an isolated pair of neutral Ni and Zr atoms, lowest electronic state found by scalar-relativistic r2SCAN → energy of the second-lowest electron configuration found relative to the lowest at r = 0.5 Å 0.61 eV, energy of the second-lowest electron configuration found relative to the lowest at r = 0.6 Å 0.54 eV, energy of the second-lowest electron configuration found relative to the lowest at r = 0.7 Å 0.18 eV, energy of the second-lowest electron configuration found relative to the lowest at r = 0.8 Å 0.50 eV, energy of the second-lowest electron configuration found relative to the lowest at r = 0.9 Å 0.50 eV, energy of the second-lowest electron configuration found relative to the lowest at r = 1 Å 0.39 eV
electron-induced loss of a singly charged fluorine cation from gas-phase ZnHF leaving neutral ZnH and 2 free electrons by PBE0-D3(BJ)//ωB97X-D3(BJ) (remark: not checked against measurements) → Eth (thermochemical, 0 K) 22.73 eV
aqueous cleavage of the Si-O bond of Si(OH)-O at a corner of the prism Si6O9, on the edge between its two triangles, whose other corners bear H (a cluster model of SiO2) by HF2⁻, 3 further explicit waters, etchant at 1 mol/L, associative path by PBE0-D3(BJ)/SMD//B3LYP-D4 (remark: this method missed its lab check; in ωB97M-V/SMD it lies below a neighboring minimum, so is no barrier from that side) → Gibbs free energy change from the isolated reactants to the third transition state (coupled Si-O cleavage and H transfer) at 25 °C 50.4 kJ mol⁻¹
gas-phase dipolar dissociation e⁻ + Sc(NH₂) → Sc⁺ + NH₂⁻ + e⁻ by CCSD(T)//ωB97X-D3(BJ) (remark: not checked against measurements; spin-contaminated) → Eth (thermochemical, 0 K) 9.63 eV
Pt (111), bare, reaction [C4H9S]* + Ru(tmm)(CO)3 → [C4H9S]Ru(tmm)(CO)2* + CO (Ru(tmm)(CO)3 = tricarbonyl(trimethylenemethane)ruthenium) at a full inhibitor layer of butanethiol (bound by BuSH → C4H9S* + ½ H2; 5.4 per nm²), 1.67 nm² cell, gas at 10 Pa by transition-state theory on optB88-vdW//r2SCAN+rVV10 (remark: not checked against measurements; from a constrained structure, not a true saddle; the final products' energy is unknown; with estimated vibrations) → base-10 logarithm of the per-site net rate in s⁻¹ at 150 °C, assuming no competing reactions -57.8, base-10 logarithm of the per-site net rate in s⁻¹ at 250 °C, assuming no competing reactions -47.2, base-10 logarithm of the per-site net rate in s⁻¹ at 350 °C, assuming no competing reactions -39.9
isolated neutral Li–Xe diatomic system, lowest electronic state found, relative to the separate atoms by scalar-relativistic LDA (remark: not checked against measurements) → two-body interaction energy at 1.4 Å separation 11.98 eV, two-body interaction energy at 1.5 Å separation 8.464 eV, two-body interaction energy at 1.6 Å separation 5.934 eV, two-body interaction energy at 1.8 Å separation 2.853 eV, two-body interaction energy at 2 Å separation 1.336 eV, two-body interaction energy at 2.2 Å separation 0.611 eV
alpha-cristobalite SiO₂ (101) surface, single silanol coverage 4.9 /nm², reaction O-GaEt2* + NH3 → O-GaEt(NH2)* + C2H6 (co-reactant's ligand exchange; following O-H* + GaEt3 → O-GaEt2* + C2H6; the grafted Ga is bonded to one O and one OH of the surface), 1.63 nm² cell by ωB97M-V//r2SCAN+rVV10 (remark: not checked against measurements) → reactant adsorption energy (negative if bound) -0.95 eV, net reaction energy including product desorption, from separated reactants to separated products -0.28 eV, E(separated products, best site found) − E(separated reactants) -0.72 eV, reaction energy from separated reactants to adsorbed products, before desorption -0.61 eV, ΔE_des of the gaseous product 0.33 eV
gas-phase dissociative electron attachment e⁻ + Pd(allyl)(OH) → Pd(allyl)⁻ (rearranged) + OH by CCSD(T)//ωB97X-D3(BJ) (remark: not checked against measurements) → Eth (thermochemical, 0 K) 2.53 eV
cleavage of the GaBr₂(CO)–Br bond in gas-phase GaBr₃(CO) by r2SCAN-D4//ωB97X-D3(BJ) (remark: not checked against measurements) → D_0 3.62 eV
elementary step SiHF₃* + * → SiHF₂* + F* on Mo(110) by harmonic transition-state theory on r2SCAN+rVV10//rev-vdW-DF2 (remark: the same calculation in rev-vdW-DF2 missed its lab check on barriers; the path may rise further; it probably has a faster way to split; only an estimate, as no saddle converged) → log10 kf(200 °C) in s⁻¹ 10.6, log10 kf(300 °C) in s⁻¹ 10.9, log10 kf(400 °C) in s⁻¹ 11.1, lg(k_rev/s⁻¹) at 300 °C, site-normalised, unit coverages -0.8, log10 of the reactive sticking probability at 300 °C -1.6
bare (111)-oriented aluminum surface, Mo atom (in ClMoO2; bonded to 2 O and Cl, and to Al of the surface) of the adsorbed product of the step MoO2Cl2 → MoO2Cl* + Cl*, coverage 0.91 per nm² by RPBE ΔSCF on r2SCAN+rVV10 geometries (remark: its lab check passed, but had no case like this; not fully relaxed in its magnetic state; its calibration, in a metal, may not carry over; the product may have lower forms; less sure for a transition metal in a compound) → Mo 3d5/2 XPS peak position on a Fermi-referenced binding-energy scale calibrated with one measured line 228.75 eV
H at the Cu(111)/3C-SiC(111) coincidence interface with Si-terminated SiC, one solute atom per 0.72 nm², matched at 13:9 surface cells, rotated by 13.9°, SiC strained by -1.4% and -1.4% by r2SCAN meta-GGA (remark: this method missed its lab check; an idealized interface, with no sites tried inside the SiC; the conductor would break within itself first; includes a transfer of charge that parted faces wouldn't have) → Rice-Wang change in work of separation per solute atom, solute on the SiC fracture surface (negative if embrittling) -1.82 eV, shift in the work of separation per unit interface area due to segregation, for cleavage leaving the solute on SiC -0.41 J/m2
bare Ru(0001), C atom (bonded to 3 H and S) of intact adsorbed MeSO3H, coverage 0.99 per nm² by r2SCAN ΔSCF on r2SCAN+rVV10 geometries (remark: not checked against measurements; at best metastable, as a reacted form is lower) → initial-state part of the C 1s shift (relative to C bonded to 3 H and S in gaseous MeSO3H, after adding the adsorbate-free surface's work function) 1.69 eV
bare Cu(111), reaction CoCp2 → C10H9Co* + H* (by C-H scission; CoCp2 = bis(cyclopentadienyl)cobalt) at a full inhibitor layer of butanethiol (bound by BuSH → C4H9S* + ½ H2; 6.1 per nm²), 1.48 nm² cell, gas at 10 Pa by transition-state theory on optB88-vdW//r2SCAN+rVV10 (remark: not checked against measurements; a structure isn't fully relaxed; a surface atom is drawn up, over an unknown barrier; from a constrained structure, not a true saddle; includes a rearrangement of the surface; the final products' energy is unknown; the inhibitors move aside, over an unknown barrier; with estimated vibrations) → base-10 logarithm of the per-site net rate in s⁻¹ at 150 °C, assuming no competing reactions -39.3, base-10 logarithm of the per-site net rate in s⁻¹ at 250 °C, assuming no competing reactions -32.0, base-10 logarithm of the per-site net rate in s⁻¹ at 350 °C, assuming no competing reactions -27.1
Si(001)-2×1 surface without adsorbates, band of the bend of SiH bonded to C and two Si (mixed with the C-Si stretch of SiH3 bonded to C; skeletal bend at C bonded to four Si; the higher in wavenumber of 2 such; one mode per cell) at the reacting site after the step SiH4(g) → SiH3* + H* (at the two atoms of one dimer (bare Si and bare C)), 2.4 nm² cell by rev-vdW-DF2 (remark: not checked against measurements; the product may have lower forms) → infrared intensity I⊥ (per cell, field perpendicular to the surface plane) 22 km/mol
Ir₂Lu₅ [C2/c], r2SCAN structure, axes b < c < a by LAK → ρλ (constant λ, from direction-averaged σ) 32.7 ×10⁻¹⁶ Ω m²
β-Si3N4 [P63/m], C on N's site next to a vacancy of N, in its lowest form at each charge by HSE06 hybrid DFT (remark: the supercell may bias an open shell's anisotropy; not checked against measurements) → ΔE^f (q = -1, EF = Ev, hydrostatic, ΔV/V0 = -1.5%) 5 meV, ΔE^f (q = -1, EF = Ev, hydrostatic, ΔV/V0 = +1.5%) -25 meV, strain-induced shift in formation energy under -2% in-plane biaxial strain on (001), q = -1, EF = E_VBM -127 meV, strain-induced shift in formation energy under +2% in-plane biaxial strain on (001), q = -1, EF = E_VBM -71 meV, formation enthalpy change of the defect in charge state -1 with uniaxial loading along [100] to -1% strain, preferred orientation, Fermi energy at the valence-band edge -123 meV, formation enthalpy change of the defect in charge state -1 with uniaxial loading along [100] to +1% strain, preferred orientation, Fermi energy at the valence-band edge -129 meV
cleavage of the Si–N bond of the silicon nitride cluster model SiH(OH)₂-NHSiH₃ by H₃PO₄ in aqueous solution, 3 further explicit waters, etchant at 1 mol/L, associative path by PBE0-D3(BJ)/SMD//B3LYP-D4 (remark: this method missed its lab check; ωB97M-V's Si-N barriers are far below those from measured etch rates) → activation free energy at 25 °C (largest rise from the reactants or any earlier minimum) 38.0 kJ mol⁻¹, log10 of the per-bond transition state theory rate in s⁻¹ at 25 °C in 1 M etchant 6.1
amorphous InGaZnO₄ cooled from the melt at 270 K/ps, O atom (bonded to 2 In and 1 Ga; 3.28 Å from the defect) at an O vacancy (charge +2; the missing O was bonded to 1 In, 1 Ga and 1 Zn; nearest metals In at 1.9 Å, Zn at 2.0 Å, Ga at 2.5 Å, Ga at 3.1 Å and Ga at 3.3 Å) by r2SCAN meta-GGA (remark: not checked against measurements; a learned potential made the glass; without the cell's charged background, about 0.2 eV higher per unit of positive charge; with the core hole its sign may differ) → initial-state ΔBE(O 1s) vs. the O mean in the defect-free film -0.52 eV, initial-state O 1s core-level shift (CLS) from the same atom's binding energy in the pristine structure -0.21 eV
Si-Cl bond cleavage in SiH₂(SiH₃)-Cl (cluster model of halogen-etched Si) by aqueous OH⁻, 3 further explicit waters, etchant at 1 mol/L, direct path with no adduct by PBE0-D3(BJ)/SMD//B3LYP-D4 (remark: this method missed its lab check; rough, as its top isn't a saddle) → activation free energy at 25 °C (largest rise from the reactants or any earlier minimum) 31.3 kJ mol⁻¹, log10 of the per-bond transition state theory rate in s⁻¹ at 25 °C in 1 M etchant 7.3
Si₂H₆* + F* → SiH₃SiH₂* + HF* on Si-terminated tetragonal MoSi₂(112) by rev-vdW-DF2 (remark: a lower path, on which other bonds change too, may exist) → stretched Si-H bond length in the TS geometry (bond breaking) 1.87 Å, transition-state H–F distance for the bond being formed 1.26 Å, imaginary frequency of the transition state (magnitude, rigid slab) 1076 cm⁻¹, transition-state net Bader charge of the adsorbate -0.51 e, ZPE correction to the forward barrier -0.10 eV
bare (110)-oriented tungsten surface, ordered monolayer of the thiol C7H8S (R-SH → RS* + ½ H2, R = benzyl), 4.04 molecules per nm², 2 per cell by optB88-vdW on rev-vdW-DF2 geometries (remark: this kind of calculation missed its lab check; such changes were mostly too negative; noisy by about 0.05 eV) → work function change upon coating -1.53 eV
breaking of the Si-N bond by OH⁻(aq) in SiN_x modeled as the cluster Si(NH₂)₃-NHSi(NH₂)₃, 3 further explicit waters, etchant at 1 mol/L, associative path by ωB97M-V/SMD//B3LYP-D4 (remark: this method missed its lab check; in ωB97M-V/SMD it lies below a neighboring minimum, so is no barrier from that side) → relative Gibbs energy of TS2 (hydrogen transfer, 25 °C, separated reactants as zero) 44.0 kJ mol⁻¹
a-In-Zn-O (cation ratio In:Zn = 1:5), O atom (bonded to 1 In and 3 Zn at 1.96 to 2.13 Å) (the lower in coupling of 2 such), defect-free, quenched sample 2 by r2SCAN with semicore states (remark: such values missed their lab check; a learned potential made the glass) → nuclear quadrupole coupling constant C_Q of ¹⁷O -2.54 MHz
tetragonal HfO₂ in P42/nmc with La at 12.5% and Ge at 6.25% of the cation sites and O vacancies at 3.12% of the O sites for charge neutrality, stress-free, one quasi-random Hf26La4Ge2O62 cell by DFT-LDA (remark: not checked against measurements; the tetragonal cell is distorted, and is tetragonal only on average) → one third of the trace of the optical dielectric tensor 5.05
second transition state (TS2) in the mechanism by which HF cleaves the Y–O bond of YCl₂(H₂O)-OY(OH)₂(H₂O) (a cluster representing Y₂O₃) in water, 3 further explicit waters, etchant at 1 mol/L, a path on which the metal first binds the new group; at this point: 2 H transfers by B3LYP-D4/C-PCM → Y–O distance to the leaving group 2.470 Å, imaginary frequency (absolute value) 873 cm⁻¹
amorphous Al2O3 with 7.2 OH per nm², reaction [C5H7O2]* + HfCl4 → Cl* + [C5H7O2]HfCl3* at a full inhibitor layer of acetylacetone (enol) (bound by Hacac + OH* → C5H7O2* + H2O; 3.6 per nm²), 1.11 nm² cell, gas at 10 Pa by transition-state theory on ωB97M-V//r2SCAN+rVV10 (remark: not checked against measurements; a product has no bond to the surface, and might desorb; an unconfirmed saddle; one patch of a glass that a learned potential made; the slab has a lower form; with estimated vibrations) → base-10 logarithm of the per-site net rate in s⁻¹ at 150 °C, assuming no competing reactions -2.6, base-10 logarithm of the per-site net rate in s⁻¹ at 250 °C, assuming no competing reactions 0.4, base-10 logarithm of the per-site net rate in s⁻¹ at 350 °C, assuming no competing reactions 1.6
monoclinic ZrO2 [P21/c], interstitial As by DD-RSH-CAM (remark: a lower state may be missing; this method missed its lab check) → (3+/1+) level relative to the valence band maximum 3.95 eV, (3+/1+) level's depth below the conduction band minimum 2.34 eV, (1+/1-) level relative to the valence band maximum 4.81 eV, (1+/1-) level's depth below the conduction band minimum 1.48 eV, (1-/3-) level relative to the valence band maximum 4.99 eV, (1-/3-) level's depth below the conduction band minimum 1.30 eV
monoclinic HfO₂, vacancy-Sn pair (V_O–Sn_Hf), in its lowest form at each charge by DD-r2SCAN (remark: not checked against measurements) → ΔV_rel (q = +2, EF = EV) -1.1 Å³, relaxation volume for q = +2, EF at the CBM 1.4 Å³, ∂E^f/∂ε_biax, (001) plane, tensile ε > 0, q = +2, EF = VBM 42 meV/%, linear coefficient of E_f(ε) for uniaxial stress in the [100] direction, ε > 0 in tension, charge state +2, εF at the VBM 50 meV/%
Al₇ScN₈ [Cm], Ba at the Sc position (Ba_Sc), an ordered alloy by HSE06 hybrid DFT (remark: a charge may not be stable; a further charge may be stable; not checked against measurements) → q_max (stable charge states) 2 e
wurtzite GaN [P6₃mc], diffusion of interstitial H, path: the lowest for long-range travel within one plane, charge +1 by r2SCAN meta-GGA (remark: a rival form or path lies close; not checked against measurements) → energy barrier to migration with the cell volume changed hydrostatically by -1.5% 0.928 eV, energy barrier to migration with the cell volume changed hydrostatically by +1.5% 1.088 eV, Em at -2% biaxial (001) in-plane strain 0.819 eV, Em at +2% biaxial (001) in-plane strain 1.166 eV, diffusion barrier for the most favourable orientation under uniaxial [100] loading, strain -1% 0.909 eV, diffusion barrier for the most favourable orientation under uniaxial [100] loading, strain +1% 1.004 eV
monoclinic Ga₂O₃, C interstitial (Cᵢ), net spin 1 μB at charge +1 and 0 μB at charge 0, in a metastable form at charge +1 by DD-r2SCAN (remark: one charge is never the lowest (negative U); such values missed their lab check) → Franck–Condon relaxation energy in charge state +1 after a vertical transition from charge state 0 1.30 eV, S (q = +1, from the q = 0 geometry) 30, energy of the effective phonon mode at charge +1, 1D configuration coordinate for the +1/0 transition 38 meV, Franck–Condon relaxation energy in charge state 0 after a vertical transition from charge state +1 1.41 eV, S (q = 0, from the q = +1 geometry) 30, energy of the effective phonon mode at charge 0, 1D configuration coordinate for the +1/0 transition 42 meV